DFT results

r²SCAN+rVV10//rev-vdW-DF2 predicts that CH3CCHC(C)O on Mo(321) (remark: the same calculation in rev-vdW-DF2 missed its lab check) has a formation energy (against CH4(g), H2O(g) and H2(g)) of 3.55 eV.
r²SCAN with semicore states gives a Zn atom (bonded to 4 O at 1.92 to 2.00 Å) in amorphous gallium zinc oxide with an atomic Ga:Zn ratio of 1:5 (no defects, quench #2) (remark: such values missed their lab check; a learned potential made the glass) a quadrupole coupling C_Q of ⁶⁷Zn of 8.1 MHz.
r²SCAN gives copper (space group Fm-3m, #225) (fully relaxed (110)[001] shear deformation) (remark: past the first instability in r2SCAN) a distance between the Cu-Cu neighbours that the load stretches most (at 21% shear strain) of 2.772 Å, a distance between the Cu-Cu neighbours that the load stretches most (at 24.5% shear strain) of 2.829 Å, a distance between the Cu-Cu neighbours that the load stretches most (at 26.4% shear strain) of 2.865 Å, a distance between the Cu-Cu neighbours that the load stretches most (at 28% shear strain) of 2.897 Å, a distance between the Cu-Cu neighbours that the load stretches most (at 29.8% shear strain) of 2.935 Å and a distance between the Cu-Cu neighbours that the load stretches most (at 31.5% shear strain) of 2.976 Å.
r²SCAN gives an In atom (bonded to 6 O at 2.07 to 2.27 Å) in amorphous indium zinc oxide with an atomic In:Zn ratio of 5:1 (no defects, quench #2) (remark: such values missed their lab check, which had only other elements; a learned potential made the glass) a quadrupole coupling C_Q of ¹¹⁵In of -209 MHz and a field-gradient asymmetry η of 0.72.
PBE0-D3(BJ)//ωB97X-D3(BJ) predicts that the gas-phase dissociative ionization e⁻ + Zr(NEtMe)3 → Zr(NEtMe)2 + NEtMe⁺ (rearranged) + 2 e⁻ (remark: not checked against measurements; a ground state's spin is unsure) has a thermochemical threshold energy at 0 K of 9.02 eV.
optB88-vdW//rev-vdW-DF2 gives the reaction AlH(N(CH3)3)* → AlH* + N(CH3)3* on Al-terminated γ-TiAl(110) (remark: the same calculation in rev-vdW-DF2 missed its lab check) an activation barrier from the adsorbed reactant of 0.34 eV.
r²SCAN predicts that V_O with added Se near the a-SiO2/a-InGaZnO4 interface (model 2) (1.2 Å from interface 1 on the amorphous InGaZnO4 side) (remark: one site in one model; not checked against measurements) has a binding energy (positive if bound) relative to a free Se atom (charge 0 before and after) of 3.93 eV.
r²SCAN+rVV10 gives the etch step (*C)3Si(OH) + HF(g) + HF(g) → (*C)2SiF(OH) + *CH + HF(g) (HF breaking the Si-C back bond, with a second HF as the proton's relay) on 4H-SiC(0001), with one OH on each top Si atom (0.98 nm² cell) (remark: not checked against measurements; on the hexagonally stacked one of this polytype's two terraces) a co-adsorption energy of both molecules before reaction (negative if bound) of -1.11 eV, a reaction energy (from the separated reactants to the separated products) of 1.42 eV, a reaction energy (from the separated reactants to the separated products, at the best site found) of 1.32 eV, a reaction energy (from the separated reactants to the adsorbed products, before desorption) of 0.93 eV and a desorption energy of the gaseous product of 0.49 eV.
transition-state theory on rev-vdW-DF2//r²SCAN+rVV10 gives the reaction O-H* + Mo(PhEt)2 → O-Mo(PhEt)(PhEt·H)* (Mo(PhEt)2 = bis(ethylbenzene)molybdenum) at a full inhibitor layer of bis(dimethylamino)dimethylsilane (bound by SiMe2(NMe2)2 + H* → SiC4H12N* + C2H7N; 1.8 per nm²) on amorphous Al2O3 with 7.2 OH per nm² (1.11 nm² cell, gas at 10 Pa) (remark: not checked against measurements; a spectator ligand has slipped on or left its metal; an unconfirmed saddle; crowded by its periodic images; one patch of a glass that a learned potential made; the slab has a lower form; with estimated vibrations) a log10 of the rate constant of the reaction from the adsorbed state in s⁻¹ (250 °C) of -18.1.
B2GP-PLYP-D3(BJ)//ωB97X-D3(BJ) gives the gas-phase dissociative electron attachment e⁻ + AlCl2(dmp) → AlCl2 + dmp⁻ (dmp: 3-dimethylaminopropyl) (remark: not checked against measurements) a thermochemical threshold energy at 0 K of 4.82 eV.
transition-state theory on RPBE//r²SCAN+rVV10 gives the reaction O-SiMe2(NMe2)* + H → O-SiMe(NMe2)(CH2)* + H2 (hydrogen abstraction by a radical; following O-H* + SiMe2(NMe2)2 → O-SiMe2(NMe2)* + HNMe2; the grafted Si is bonded to one O of the surface) on α-cristobalite SiO2(101) with 4.9 Q3 silanols (single Si-OH) per nm² (surface cell area 1.63 nm²) (remark: not checked against measurements) a log10 of the rate of crossing the barrier in s⁻¹ (from the gas at 1 Torr, per free site, 100 °C) of 2.3, a log10 of the rate of crossing the barrier in s⁻¹ (from the gas at 1 Torr, per free site, 200 °C) of 3.0, a log10 of the rate of crossing the barrier in s⁻¹ (from the gas at 1 Torr, per free site, 300 °C) of 3.4 and a log10 of the rate of crossing the barrier in s⁻¹ (from the gas at 1 Torr, per free site, 400 °C) of 3.7.
PBE0-D3(BJ)//ωB97X-D3(BJ) gives the gas-phase ion-pair formation e⁻ + BH(OMe) → B(OMe)⁺ + H⁻ + e⁻ (remark: not checked against measurements) a thermochemical threshold energy at 0 K of 10.74 eV.
HSE06 predicts that a Ge substitutional on Si (Ge_Si) in β-silicon nitride (space group P6_3/m, #176) (lowest-energy configuration for each charge state) (remark: not checked against measurements) has a relaxation volume (charge 0) of 4.1 Å³, a slope of the formation energy with tensile biaxial strain in the (001) plane (charge 0) of -100 meV/%, a slope of the formation energy with tensile strain under uniaxial stress along [100] (charge 0, minimum over orientations) of -33 meV/% and a slope of the formation energy with tensile strain under uniaxial stress along [100] (charge 0, maximum over orientations) of -23 meV/%.
LDA predicts that a superlattice built from repeated rutile TiO2/GeO2 (110) bilayers (1 and 3 cation planes in turn, stress-free, space group Pmm2, the ideal rutile cell's axes a ≤ b) (remark: not checked against measurements; functionals disagree on whether it's polar; the cell is polar, so this may be a frozen ferroelectric's response; undoped rutile TiO2 comes out much too soft) has an ionic polarization from formal charges of 1.0 μC/cm².
r²SCAN+rVV10 predicts that the NH2 adsorption complex on clean Ir(111) (molecularly adsorbed at 0.98 per nm²) (remark: this method missed its lab check) has an adsorption energy (negative if bound) of -2.96 eV.
CCSD(T)//PBE0-D3(BJ) predicts that the gas-phase reaction SiFCl3 → SiFCl2 + Cl has a bond dissociation enthalpy at 298 K of 465.7 kJ/mol.